Calculated properties

At the optB88-vdW//rev-vdW-DF2 level, the reaction cyclo[CH(SiCl)CHCHCHCH]* → (Cp)* + SiCl* on Si-terminated ZrSi2(021) (axes c < a < b) (remark: the same calculation in rev-vdW-DF2 missed its lab check) shows a barrier height from the adsorbed reactant to the transition state of 0.25 eV. At the r2SCAN+rVV10 level, wurtzite Al0.75Sc0.25N co-doped with Mg (2.08% of cation sites) and Si (2.08% of cation sites) (stress-free, Al34Sc12SiMgN48 SQS supercell, one configuration) shows a cell volume per cation of 22.47 Å3, a c/a axial ratio of 1.556 and a mean dimensionless internal parameter, u of 0.3903.